Calculated properties

* orthorhombic YbFe<sub>2</sub>Al<sub>10</sub> (Cmcm, No. 63): r²SCAN (remark: metallic, and in good metals electrons carry most of the heat) Pugh's ductility index (B/G) 1.32, v<sub>l</sub> 6.55 km s⁻¹, v<sub>t</sub> 4.03 km s⁻¹, mean sound speed 4.44 km s⁻¹, Debye characteristic temperature 533 K, theoretical minimum κ<sub>L</sub> 1.3 W m-1 K-1